formula	space group	case	theory	remark	result
ordered Os4Al0.5Ga0.5	P4/n, #85	2:2 superlattice	optPBE-vdW	-	density of states within about 0.4 eV of the Fermi level 1.013 states/eV per atom
A15 Ti3Pt	-	-	HSE06	-	density of states within about 0.4 eV of the Fermi level 0.837 states/eV per atom
Ti2RhAu3	P4mm	-	PBEsol	-	energy of formation -0.5 eV/atom
V2InC	P6_3/mmc, #194	-	PBEsol	-	density of states within about 0.4 eV of the Fermi level 0.665 states/eV per atom
MgMnSe2	P4/nmm, #129	4:4 superlattice	r²SCAN	not the ground state	energy of formation -1.2 eV/atom
Sr2Y2O4IBr	P4mm, #99	1:1 superlattice	HSE06	-	computed band gap 3.9 eV
YOs2	Fd-3m, #227	-	PBEsol	-	bulk modulus 228 GPa
ordered HgSe0.5S0.5	P-4m2, #115	2:2 superlattice	r²SCAN	-	volume 28 Å³/atom